Computed values

compound & space group & system & functional & mean electron mass [electron masses] \\
\hline
Sc2Se2Te & Immm & +0.5% biaxial strain in the (001) plane & mBJ & 0.78 \\